Formula  Case  Method  Remark  Shortest O–Rh bond length between adsorbate and surface [Å]
atomic O adsorbed on Rh(211) precovered with 2.8 CH2CHCH2 per nm²  1.07 nm² cell  rev-vdW-DF2  the layer rearranges into a higher form than its reference, and a lower one may exist  1.89